According to r²SCAN, HgAs2 [#96] has a density of 7.35 g/cm³ and a cohesive energy of 2.07 eV/atom. At the PBEsol level, Ca2Cu3Zn8Al6 [#166] shows a volume of 16 Å³/atom.